First-principles data

| formula | symmetry | theory | calculated electronic band gap [eV] |
|---|---|---|---|
| LaSc3InN5 | Imm2 | HSE | 1.06 |